Computed values

Formula, Space group, System, Method, Remark, Result
hexagonal Zr, "P6_3/mmc, hexagonal", "vacancy-mediated migration of gallium, Zr-site substitutional–vacancy pair, vacancy also on the Zr site", r2SCAN, this method missed its lab check on differences between solutes, "Ea for diffusion, equilibrium cv 3.19 eV; activation energy of diffusion at a fixed vacancy concentration 0.90 eV"
tetragonal Ru2Al3, "I4/mmm, tetragonal", "vacancy-mediated migration of tungsten, Al-substitutional, in a pair with V_Al, rich limits at Δμi = 0 or zero vacancy formation energy, whichever is reached first, without other compounds", RPBE on r2SCAN geometries, the same calculation in r2SCAN missed its lab check; diffusion in real samples may be far faster, Ru-rich activation energy for diffusion via equilibrium vacancies 3.02 eV; Al-rich activation energy for diffusion via equilibrium vacancies 4.15 eV
cubic PtAl2, "Fm-3m, cubic", "vacancy-mediated migration of iridium, Al-substitutional, in a pair with V_Al, rich limits at Δμi = 0 or zero vacancy formation energy, whichever is reached first, without other compounds", RPBE on r2SCAN geometries, the same calculation in r2SCAN missed its lab check; diffusion in real samples may be far faster, Pt-rich activation energy for diffusion via equilibrium vacancies 1.92 eV; Al-rich activation energy for diffusion via equilibrium vacancies 3.24 eV
cubic RhAl, "Pm-3m, cubic", "vacancy-mediated migration of antimony, Sb on an Rh site next to an Rh vacancy, the lowest-energy complex having Sb shifted to Al's site, μ limits set by elemental references or spontaneous vacancies, other phases excluded", r2SCAN, this method missed its lab check; may not be converged with the cell's size; an upper bound; diffusion in real samples may be far faster, Rh-rich activation energy for diffusion via equilibrium vacancies 4.88 eV; Al-rich activation energy for diffusion via equilibrium vacancies 3.10 eV
orthorhombic ZrSi2, "Cmcm, orthorhombic", "vacancy-mediated migration of germanium, substitutional on the Si site, bound to V_Si, lattice parameters c < a < b, chemical-potential bounds set by elemental phases or spontaneous vacancies, no competing compounds", optB86b-vdW on r2SCAN geometries, the same calculation in r2SCAN missed its lab check; diffusion in real samples may be far faster, Zr-rich activation energy for diffusion via equilibrium vacancies 1.05 eV; Si-rich activation energy for diffusion via equilibrium vacancies 2.05 eV
NiSi2, Fm-3m, "Ru migration by the vacancy mechanism, on Ni's site, paired with a vacancy of Ni, rich limits set by the pure elements or spontaneous vacancies, ignoring other compounds", PBEsol on r2SCAN geometries, the same calculation in r2SCAN missed its lab check; an upper bound; diffusion in real samples may be far faster, Ni-rich activation energy for diffusion via equilibrium vacancies 6.39 eV; Si-rich activation energy for diffusion via equilibrium vacancies 5.03 eV
cubic NiAl, "Pm-3m, cubic", "vacancy-mediated migration of antimony, Al-substitutional, in a pair with V_Al, rich limits at Δμi = 0 or zero vacancy formation energy, whichever is reached first, without other compounds", RPBE on r2SCAN geometries, the same calculation in r2SCAN missed its lab check; an upper bound; diffusion in real samples may be far faster, Ni-rich activation energy for diffusion via equilibrium vacancies 2.18 eV; Al-rich activation energy for diffusion via equilibrium vacancies 3.22 eV
MoN, Pnma, "Rh migration by the vacancy mechanism, on Mo's site, paired with a vacancy of Mo, axes b < c < a, rich limits set by the pure elements or spontaneous vacancies, ignoring other compounds", RPBE on r2SCAN geometries, "the same calculation in r2SCAN missed its lab check; the perfect host can distort, which makes this less sure; diffusion in real samples may be far faster", Mo-rich activation energy for diffusion via equilibrium vacancies 2.80 eV; N-rich activation energy for diffusion via equilibrium vacancies 2.36 eV
cubic ScAl, "Pm-3m, cubic", "vacancy-mediated migration of tungsten, Al-substitutional, in a pair with V_Al, rich limits at Δμi = 0 or zero vacancy formation energy, whichever is reached first, without other compounds", PBEsol on r2SCAN geometries, "the same calculation in r2SCAN missed its lab check; the whole cell distorts, so it may depend on the cell's size; an upper bound; diffusion in real samples may be far faster", Sc-rich activation energy for diffusion via equilibrium vacancies 3.56 eV; Al-rich activation energy for diffusion via equilibrium vacancies 4.50 eV
cubic RuAl, "Pm-3m, cubic", "vacancy-mediated migration of hafnium, Al-substitutional, in a pair with V_Al, rich limits at Δμi = 0 or zero vacancy formation energy, whichever is reached first, without other compounds", r2SCAN, this method missed its lab check; a structure wasn't relaxed in its final electronic state; the vacancy wasn't relaxed in its final electronic state; diffusion in real samples may be far faster, Ru-rich activation energy for diffusion via equilibrium vacancies 5.90 eV; Al-rich activation energy for diffusion via equilibrium vacancies 7.33 eV
hexagonal Re, "P6_3/mmc, hexagonal", "vacancy-mediated migration of manganese, Re-site substitutional–vacancy pair, vacancy also on the Re site", RPBE on r2SCAN geometries, the same calculation in r2SCAN missed its lab check on differences between solutes, "Ea for diffusion, equilibrium cv 4.57 eV; activation energy of diffusion at a fixed vacancy concentration 1.44 eV"
hexagonal V2AlC, "P6_3/mmc, hexagonal", "vacancy-mediated migration of cadmium, Al-site substitutional–vacancy pair, vacancy also on the Al site", PBEsol on r2SCAN geometries, the same calculation in r2SCAN missed its lab check; diffusion in real samples may be far faster, "Ea for diffusion, equilibrium cv, vs. bulk Al 3.71 eV"